First-principles data

## AsBi<sub>3</sub>Hg<sub>2</sub>Sn<sub>2</sub> (space group C2)
HSE06 hybrid DFT results
remark: doubtful: it includes the strain energy of another functional's geometry
E<sub>mix</sub> (ref. HgSnAs<sub>2</sub> and HgSnBi<sub>2</sub>, both I-42d): 7.099 meV/atom